Rh2Zn5Ga (#55) by DFT-r2SCAN -> Vzz at the Rh nucleus 2.14 ×10²¹ V/m², EFG asymmetry (Rh) 0.57, Vzz at the Ga nucleus 8.94 ×10²¹ V/m², EFG asymmetry (Ga) 0.70, magnitude of the Ga quadrupole coupling constant 37.0 MHz, highest NQR transition frequency for Ga 19.9 MHz
SrRhSn (C2/m) by DFT-r2SCAN -> bulk modulus K 46 GPa
ThReI (R-3m) by r2SCAN+rVV10 -> wavelength at the reflectance minimum 460 nm, reflectance R(λ_dip) 31 %
CoFeF4 (#30) by r2SCAN+U -> mean atomic volume 11.9 Å³/atom
HgMnTe2 (#160) by r2SCAN+rVV10 -> first-neighbor distance r(Mn–Te) 2.72 angstrom, first-neighbor distance r(Hg–Te) 3.38 angstrom
BaAg2SiTe3S (Cm) by r2SCAN+rVV10 -> E above hull 59 meV/atom, cohesion energy 3.70 eV/atom, calculated density 5.61 g cm⁻³, formation energy with SOC -0.697 eV/atom
C10H8N12O2Zn2 (#15) by r2SCAN + spin-orbit coupling -> r2SCAN-calculated gap including spin-orbit effects 2.89 eV
Ni4RhPt (#123) by DFT-r2SCAN -> average Bader charge of Ni 0.15 e, average Bader charge of Rh -0.19 e, average Bader charge of Pt -0.40 e
Ta5Ga4 (P63/mcm) by DFT-r2SCAN -> abs. cross section per particle volume (small sphere in water, 400–700 nm) 13 μm²/μm³, abs. cross section per particle volume (small sphere in water, 700–1350 nm) 4.1 μm²/μm³
ScRh2Sb (P4/mmm) by DFT-r2SCAN -> abs. cross section per particle volume (small sphere in water, 400–700 nm) 15 μm²/μm³, abs. cross section per particle volume (small sphere in water, 700–1350 nm) 6.5 μm²/μm³
Ca2YPt9 (#166) by DFT-r2SCAN -> average Bader volume of Ca 12.5 Å^3, average Bader volume of Y 15.3 Å^3, average Bader volume of Pt 19.9 Å^3
La2NiAu (P21/m) by DFT-r2SCAN -> electronic density of states N(EF) with SO coupling 0.78 per eV per atom
Cr3FeB2 (#42) by DFT-r2SCAN -> shear modulus G 190 GPa, E-modulus 455 GPa, Poisson's coefficient ν 0.20, calculated density 7.04 g cm⁻³, bulk modulus (K) 248 GPa, universal anisotropic index 0.13
BaRhP (Cmce) by DFT-r2SCAN -> average Bader volume of Ba 27.5 Å^3, average Bader volume of Rh 23.1 Å^3, average Bader volume of P 23.2 Å^3
K3Pb2CeSe6 (#12) by r2SCAN+rVV10 -> K 3p PDOS per atom integrated over occupied states 6.0, occupied K 3p band centre relative to EF -13.35 eV, Pb 6s PDOS per atom integrated over occupied states 1.9, occupied Pb 6s band centre relative to EF -6.86 eV, Pb 6p PDOS per atom integrated over occupied states 1.6, Ce 5d PDOS per atom integrated over occupied states 2.1
YRhZn (#62) by DFT-r2SCAN -> bulk modulus K 110 GPa
Ti4CuGaN2 (#187) by DFT-r2SCAN -> average Bader volume of Ti 9.7 Å^3, average Bader volume of Cu 19.2 Å^3, average Bader volume of Ga 20.6 Å^3, average Bader volume of N 11.2 Å^3
Fr2SbF8 (#12) by DFT-r2SCAN -> formation energy -2.52 eV/atom
CaLa2Ni4Al2 (#12) by DFT-r2SCAN -> ρλ figure of merit along the worst transport axis 26.2 ×10⁻¹⁶ Ω m²
Ba2Zn2Sn3 (#63) by DFT-r2SCAN -> ρλ figure of merit along the worst transport axis 60.9 ×10⁻¹⁶ Ω m²
Ca7Bi3O2 (#65) by r2SCAN+rVV10 -> ρλ figure of merit along the worst transport axis 279 ×10⁻¹⁶ Ω m²
Co2MnO6 (#2) by r2SCAN+U+rVV10 -> density-of-states mass md* for holes 5.1 m₀, NV (300 K) 2.9e+20 per cm³, energy offset ΔE to the next same-spin valence band 0.13 eV
Y3Ir2 (#164) by DFT-r2SCAN -> first-neighbor distance r(Y–Ir) 2.92 angstrom
LaBiO2Se (#11) by DFT-HSE06 -> calculated minimum direct band gap 3.37 eV, calculated Eg (with SOC) 2.69 eV, calculated Eg^dir (with SOC) 2.82 eV